[GGA-PBEsol] B3 In1 P2 Sb2 [C2, monoclinic] (remark: doubtful: the gap is so narrow that the bands may be crossed or inverted): computed E_g = 0.02 eV
[HSE] C2 La1 N1 Sc2 [P-3m1, trigonal], on the lattice of LaSc2NO2: computed E_g = 0.00 eV
[RS-DDH] Al1 B7 N8 [P3m1, trigonal], -0.5% biaxial strain in the (0001) plane: computed E_g = 4.85 eV
[HSE12s] Al3 As2 B1 Sb2 [Amm2, orthorhombic]: computed E_g = 0.17 eV
[DD-PBE0] Cu2 S2 Se2 Si1 Zn1 [Fmm2, orthorhombic], at 4 GPa: computed E_g = 1.99 eV
[WC] hexagonal TaSi2: computed E_g = 0.00 eV [observed: band gap 0 eV (a metal, no gap)]
[HSE] monoclinic Y2O3, +2.25% uniaxial strain along [100], other dimensions held: computed E_g = 5.59 eV [observed: unstrained Y2O3 (Ia-3): band gap 5.6 eV (approximate value)]
[HSE] SnSi4C5 [I-4]: computed E_g = 2.50 eV
[HSE] Al3B2As4Sb [R3m]: computed E_g = 0.00 eV
[evGW@r²SCAN] K2 Li1 Na1 Se2 [P-4m2, tetragonal]: computed E_g = 4.78 eV
[PBEsol0] S2 Sc2 Te1 [Immm, orthorhombic]: computed E_g = 2.20 eV
[r²SCAN] B3AlP3As [Pmm2]: computed E_g = 0.24 eV
[AM05] NiAgAl4 [P4/mmm]: computed E_g = 0.00 eV
[HSE] As2 Cr1 Ta1 [P-3m1, trigonal]: computed E_g = 0.00 eV
[MS-PBEl] Ge1 Si1 [I2_12_12_1, orthorhombic]: computed E_g = 0.72 eV [observed: Si0.5Ge0.5 (alloy, amorphous): optical gap 1.43 eV (film, hydrogenated a-Si,Ge:H, about 50 at.% Ge, magnetron sputtered, Tauc plot)]
[PBEsol+DMFT] Cr1 Mo1 Ru1 Zr1 [P4mm, tetragonal]: computed E_g = 0.00 eV
[r²SCAN+rVV10] WMo2Mn [Imm2]: computed E_g = 0.00 eV
[HISS] B2 Fe1 Pt3 [Fmm2, orthorhombic]: computed E_g = 0.00 eV
[GGA-PBEsol] F6 Ga1 K2 Li1 [Fm-3m, cubic], on the lattice of K2LiAlF6: computed E_g = 6.60 eV
[N12-SX] Cs2MoOBr5 [I4mm], +1.5% biaxial strain in the (001) plane: computed E_g = 2.30 eV
[OFR2] Cs1 Li2 Rb1 Se2 [P4mm, tetragonal], on the lattice of CsRbLi2S2: computed E_g = 2.63 eV
[r²SCAN] Al1 Ge1 Mn2 [I4mm, tetragonal]: computed E_g = 0.00 eV
[DFT-LDA] Hf1 S3 Te1 Zr1 [Cm, monoclinic]: computed E_g = 0.00 eV
[HSE] Ge4 Mo1 W1 [P4/mmm, tetragonal]: computed E_g = 0.00 eV